Calculated properties

Calculations on the (010) surface of InGa4NAs4 (Cm) (5.9 Å film) with HISS+SOC yield an electron affinity of 4.32 eV.